Compound & Symmetry & Theory & Remark & Calculated Eg [eV] \\
\hline
tetragonal TiFeNi₂ intermetallic & P4/mmm, No. 123 & DFT-r2SCAN & - & 0.00 \\
tetragonal Eu(N₃)F & P4/nmm, No. 129 & DFT-r2SCAN & - & 1.01 \\
RbAg2FeV2O8 & P-3 & r2SCAN+U & - & 2.15 \\
cubic PrMgIrSn intermetallic & F4̄3m, No. 216 & DFT-HSE06 & 4f levels left out & 0.79 \\
hexagonal lithium palladium germanide Li₃PdGe & P6₃mc, No. 186 & r2SCAN+rVV10 & - & 0.00 \\
Al(CO3)(OH)·H2O & Pc & DFT-HSE06 & - & 7.08 \\
cubic SrPt₃ intermetallic & Pm3̄m, No. 221 & DFT-r2SCAN & - & 0.00 \\
monoclinic CdS₂O₇ & P2₁, No. 4 & DFT-r2SCAN & - & 5.03 \\